Simulation summary

[r²SCAN+rVV10] RhV3S8 [C2]: d_NN(V–S) = 2.19 Å, d_NN(Rh–S) = 2.38 Å
[DFT-r2SCAN] CaO₆RuSr₂ [I4/m]: d_NN(Ru–O) = 1.89 Å, d_NN(Ca–O) = 2.25 Å, d_NN(Sr–O) = 2.58 Å
[r²SCAN+U] AcCo₂Cs₂O₆ [R-3m]: d_NN(Co–O) = 1.73 Å, d_NN(Ac–O) = 2.48 Å, d_NN(Cs–O) = 3.25 Å
[r²SCAN+rVV10] BiSe₆Tb₂Tl₃ [C2/m]: d_NN(Tb–Se) = 2.88 Å, d_NN(Bi–Se) = 2.94 Å, d_NN(Tl–Se) = 3.24 Å
[DFT-r2SCAN] AgCo₂La₆ [Immm]: d_NN(La–Co) = 2.51 Å, d_NN(La–Ag) = 3.06 Å
[DFT-r2SCAN] Al₂O₉SbSr₃ [P-3m1]: d_NN(Al–O) = 1.90 Å, d_NN(Sb–O) = 1.96 Å, d_NN(Sr–O) = 2.69 Å
[DFT-r2SCAN] Ru₃ScY₂ [Cmmm]: d_NN(Sc–Ru) = 2.77 Å, d_NN(Y–Ru) = 2.85 Å
[r²SCAN+rVV10] Bi₃In₂Sr₃ [Cmcm]: d_NN(In–Bi) = 3.09 Å, d_NN(Sr–Bi) = 3.40 Å, d_NN(Sr–In) = 3.43 Å
[DFT-r2SCAN] La₄NiRu₂ [Fdd2]: d_NN(La–Ru) = 2.55 Å, d_NN(La–Ni) = 2.86 Å
[DFT-r2SCAN] DyMoNa₂O₈P [Ibca]: d_NN(P–O) = 1.53 Å, d_NN(Mo–O) = 1.76 Å, d_NN(Dy–O) = 2.27 Å, d_NN(Na–O) = 2.27 Å
[DFT-r2SCAN] Ag₃La₄Sc [Pmmm]: d_NN(La–Ag) = 3.22 Å, d_NN(La–Sc) = 3.32 Å
[r²SCAN+rVV10] AgCuGe₂Te₄ [Fmm2]: d_NN(Cu–Te) = 2.55 Å, d_NN(Ge–Te) = 2.69 Å, d_NN(Ag–Te) = 2.77 Å
[DFT-r2SCAN] Co₄Ge₂Si₂Ti₃ [Immm]: d_NN(Co–Si) = 2.28 Å, d_NN(Co–Ge) = 2.30 Å, d_NN(Ti–Ge) = 2.64 Å, d_NN(Ti–Si) = 2.64 Å
[DFT-r2SCAN] Ba2CaTaO6 [C2/m]: d_NN(Ta–O) = 1.99 Å, d_NN(Ca–O) = 2.29 Å, d_NN(Ba–O) = 2.75 Å
[r²SCAN+rVV10] CsI₃K₂ [Immm]: d_NN(K–I) = 3.48 Å, d_NN(Cs–I) = 3.66 Å
[r²SCAN+rVV10] C₁₄H₃₄N₄O₄ [P-1]: d_NN(H–O) = 0.98 Å, d_NN(H–N) = 1.01 Å, d_NN(C–H) = 1.09 Å, d_NN(C–O) = 1.27 Å